Simulation summary

Nd5GaSe4(130) [I4/m] was studied in r2SCAN meta-GGA (remark: on (130), next to Ga and Nd), where its barrier to splitting adsorbed N2 in r2SCAN equals 1.43 eV, its barrier to splitting gaseous N2 in r2SCAN equals 1.04 eV, its energy of N2's fragments side by side in r2SCAN equals -0.27 eV and its transition-state energy for splitting N2 in r2SCAN equals 1.043 eV.
Within r2SCANh, Ag40SnSi7O32 [Cm] is found to have a formation energy of -0.9 eV/atom.